First-principles data

Ga2AlSb3 [F222] | hybrid DFT (HSE06) | density of electronic states g(E) within roughly 0.4 eV on either side of the Fermi level 0.313 states/eV per atom
orthorhombic bismuth vanadium oxide Bi2VO5 [Cmc21] | DFT (r2SCAN) | density of electronic states g(E) within roughly 0.4 eV on either side of the Fermi level 0.157 states/eV per atom | spin polarization near the Fermi level 98.70 % | maximum local spin moment 0.795 μB
monoclinic Ca-Pd-Zn compound Ca2Pd2Zn [C2/m] | r²SCAN+D3(BJ) | density of electronic states g(E) within roughly 0.4 eV on either side of the Fermi level 0.385 states/eV per atom
Hf2VPd2 [I4/mmm] | DFT (PBEsol) | density of electronic states g(E) within roughly 0.4 eV on either side of the Fermi level 0.808 states/eV per atom | spin polarization near the Fermi level -6.86 % | highest Gamma-point phonon wavenumber of the calculated cell 236.2 cm-1 | maximum local spin moment 1.916 μB
monoclinic manganese chromium aluminum boride MnCrAlB2 [C2/m] | DFT (r2SCAN) | density of electronic states g(E) within roughly 0.4 eV on either side of the Fermi level 0.324 states/eV per atom | Voigt–Reuss–Hill shear modulus 192.3 GPa | aggregate Young's modulus Y (VRH) 459.2 GPa | highest Gamma-point phonon wavenumber of the calculated cell 920.2 cm-1 | formation energy referenced to the Cmmm phases of Mn2AlB2 and Cr2AlB2 -13.43 meV atom⁻¹ | Poisson's ratio (Voigt–Reuss–Hill average) 0.194
orthorhombic Ag-Cu compound Ag3Cu2 [Fmmm] | HSEsol | density of electronic states g(E) within roughly 0.4 eV on either side of the Fermi level 0.221 states/eV per atom
AgAuSn4Bi6 [P1] | r²SCAN+rVV10 | density of electronic states g(E) within roughly 0.4 eV on either side of the Fermi level 0.200 states/eV per atom | formation energy referenced to the Cc phases of AgSn2Bi3 and AuSn2Bi3 0.214 meV atom⁻¹
cubic titanium nitride Ti4N [Pm-3m] | DFT (PBEsol) | density of electronic states g(E) within roughly 0.4 eV on either side of the Fermi level 0.978 states/eV per atom
monoclinic scandium indium nitride Sc2InN [C2/m] | DFT (PBEsol) | density of electronic states g(E) within roughly 0.4 eV on either side of the Fermi level 0.539 states/eV per atom
Mg3Pd6Ag2Au [C2/m], +1.6% biaxial strain in the (001) plane, other dimensions held | MVS | density of electronic states g(E) within roughly 0.4 eV on either side of the Fermi level 0.299 states/eV per atom
Co3Ni5 [P2/m] | DFT (PBEsol) | density of electronic states g(E) within roughly 0.4 eV on either side of the Fermi level 1.171 states/eV per atom | spin polarization near the Fermi level -66.20 % | Voigt–Reuss–Hill shear modulus 120.8 GPa | aggregate Young's modulus Y (VRH) 309.6 GPa | maximum local spin moment 1.707 μB | Poisson's ratio (Voigt–Reuss–Hill average) 0.281
monoclinic Hg3Sb2AsP3 [Cm] | optB88-vdW | density of electronic states g(E) within roughly 0.4 eV on either side of the Fermi level 0.100 states/eV per atom
tetragonal Y-Co-Ni-Pd compound Y6Co4NiPd [I4/mmm] | hybrid DFT (HSE06) | density of electronic states g(E) within roughly 0.4 eV on either side of the Fermi level 0.440 states/eV per atom | spin polarization near the Fermi level 16.37 % | maximum local spin moment 1.585 μB | formation energy referenced to the P4/mmm phases of Y3Co2Ni and Y3Co2Pd 6.388 meV atom⁻¹
tetragonal Ni-Rh-Zr compound NiRh3Zr8 [P422] | hybrid DFT (HSE06) | density of electronic states g(E) within roughly 0.4 eV on either side of the Fermi level 0.913 states/eV per atom | highest Gamma-point phonon wavenumber of the calculated cell 228.8 cm-1 | formation energy referenced to the I4/mcm phases of RhZr2 and NiZr2 1.189 meV atom⁻¹
Heusler HfPd2Al [Fm-3m] | M06-SX | density of electronic states g(E) within roughly 0.4 eV on either side of the Fermi level 0.388 states/eV per atom
V2MoTi [Immm] | DFT (LDA) | density of electronic states g(E) within roughly 0.4 eV on either side of the Fermi level 1.639 states/eV per atom
trigonal CTiV [P3m1], (1+1) SL | TM | density of electronic states g(E) within roughly 0.4 eV on either side of the Fermi level 0.834 states/eV per atom
tetragonal ordered Hf0.5Zr0.5ScGa2Sb2 [I4mm] | rSCAN | density of electronic states g(E) within roughly 0.4 eV on either side of the Fermi level 0.479 states/eV per atom
triclinic Ta-Co-Rh compound Ta2CoRh3 [P-1] | DFT (PBEsol) | density of electronic states g(E) within roughly 0.4 eV on either side of the Fermi level 0.701 states/eV per atom | highest Gamma-point phonon wavenumber of the calculated cell 234.2 cm-1 | formation energy referenced to the C2/m phases of TaRh2 and TaCo2 26.53 meV atom⁻¹
Ta3W6NbNi2 [Immm] | DFT (r2SCAN) | density of electronic states g(E) within roughly 0.4 eV on either side of the Fermi level 0.790 states/eV per atom
TaSi7C2Ge6 [Imm2] | GFN1-xTB (tight binding) | density of electronic states g(E) within roughly 0.4 eV on either side of the Fermi level 0.459 states/eV per atom
SrCdCu4O6 [Pmm2], +3.6% biaxial strain in the (001) plane, other dimensions held | rMS-RPBEl | density of electronic states g(E) within roughly 0.4 eV on either side of the Fermi level 0.310 states/eV per atom
monoclinic Pt-Cd-Ag compound Pt3CdAg [P2/m] | vdW-DF3-opt2 | density of electronic states g(E) within roughly 0.4 eV on either side of the Fermi level 0.600 states/eV per atom | formation energy referenced to the R-3m phases of Pt3Ag2 and Pt3Cd2 -38.42 meV atom⁻¹
hexagonal tantalum niobium carbide TaNb2C3 [P-62c] | DFT (PBEsol) | density of electronic states g(E) within roughly 0.4 eV on either side of the Fermi level 0.601 states/eV per atom | Voigt–Reuss–Hill shear modulus 88.39 GPa | aggregate Young's modulus Y (VRH) 239.0 GPa | highest Gamma-point phonon wavenumber of the calculated cell 795.2 cm-1 | Poisson's ratio (Voigt–Reuss–Hill average) 0.352 | longitudinal wave velocity of the polycrystalline aggregate 6.428 km s⁻¹